formula	symmetry	method	result
Y2CuGe2O8	Cm	r2SCAN+U	principal component of the electric field gradient at the copper site -14.1 ×10²¹ V/m²; asymmetry parameter of the electric field gradient at Cu 0.24; abs(CQ) for Cu 75.2 MHz; position of the highest-frequency peak in the copper NQR spectrum 37.9 MHz
Na₃Ag₂HP₄O₁₄	#2	r2SCAN	electron occupation of the 2p subshell per oxygen atom 5.0; VBM-referenced center of mass of the occupied O 2p partial DOS -3.32 eV
YScMgCo	P4mm	r2SCAN	μ_Y -0.10 μB; μ_Sc -0.16 μB; μ_Mg 0.06 μB; μ_Co 1.53 μB
BiScO3	Pnma	r2SCAN	me* along b 0.38 m0; electron m* (∥ c) 0.66 m0; effective mass of electrons along the crystallographic a axis 0.77 m0